Calculated properties

gaseous Se(OH)(OEt), name: ethoxo(hydroxo)selenium | ωB97M-V//ωB97X-D3(BJ) (remark: not checked against measurements) | VIE 8.81 eV | adiabatic ionisation energy 8.32 eV | EA_adiab 0.71 eV
gaseous AsHMe2, name: dimethylarsine | CCSD(T)//ωB97X-D3(BJ) | VIE 9.10 eV | adiabatic ionisation energy 8.43 eV
gaseous B(SiMe3)Cl2, name: dichloro(trimethylsilyl)borane | r²SCAN-D4//ωB97X-D3(BJ) (remark: not checked against measurements) | VIE 9.24 eV | adiabatic ionisation energy 8.48 eV | EA_vert 0.33 eV | EA_adiab 0.75 eV | vertical detachment energy of the anion 1.25 eV
gaseous SiCl(NCO), name: chloro(isocyanato)silicon | r²SCAN-D4//ωB97X-D3(BJ) (remark: not checked against measurements) | VIE 9.52 eV | adiabatic ionisation energy 9.07 eV | EA_vert 1.10 eV | EA_adiab 1.36 eV | vertical detachment energy of the anion 1.59 eV
gaseous RuBr, name: ruthenium monobromide | PBE0-D3(BJ)//ωB97X-D3(BJ) (remark: not checked against measurements; includes a large, rough spin-orbit shift) | VIE 8.16 eV | adiabatic ionisation energy 8.06 eV | EA_adiab 1.36 eV
gaseous SiF2Br, name: bromodifluorosilyl radical | PBE0-D3(BJ)//ωB97X-D3(BJ) (remark: not checked against measurements) | VIE 9.83 eV | EA_vert 1.75 eV | EA_adiab 2.64 eV | vertical detachment energy of the anion 3.45 eV
gaseous RhCp(NCMe), name: (acetonitrile)(cyclopentadienyl)rhodium | r²SCAN-D4//ωB97X-D3(BJ) (remark: not checked against measurements) | VIE 5.91 eV | adiabatic ionisation energy 5.65 eV | EA_adiab 0.73 eV | vertical detachment energy of the anion 1.33 eV
gaseous Zn(OEt), name: ethoxozinc | r²SCAN-D4//ωB97X-D3(BJ) (remark: not checked against measurements) | VIE 8.37 eV | EA_vert 1.37 eV | EA_adiab 1.61 eV | vertical detachment energy of the anion 1.82 eV
gaseous SbH2(tBu), name: (tert-butyl)dihydridoantimony | PBE0-D3(BJ)//ωB97X-D3(BJ) (remark: not checked against measurements) | VIE 8.55 eV | adiabatic ionisation energy 8.08 eV
gaseous CFBr2, name: dibromofluoromethyl radical | CCSD(T)//ωB97X-D3(BJ) (remark: not checked against measurements) | VIE 8.79 eV | EA_vert 0.93 eV | EA_adiab 2.38 eV | vertical detachment energy of the anion 3.48 eV
gaseous GeH3, name: germyl radical | r²SCAN-D4//ωB97X-D3(BJ) (remark: not checked against measurements) | VIE 8.92 eV | adiabatic ionisation energy 8.15 eV | EA_vert 0.96 eV | EA_adiab 1.58 eV | vertical detachment energy of the anion 2.08 eV
gaseous SnMe(OMe), name: methoxo(methyl)tin | B2GP-PLYP-D3(BJ)//ωB97X-D3(BJ) (remark: not checked against measurements) | VIE 8.35 eV | adiabatic ionisation energy 8.03 eV | EA_vert 0.47 eV | EA_adiab 0.62 eV | vertical detachment energy of the anion 0.82 eV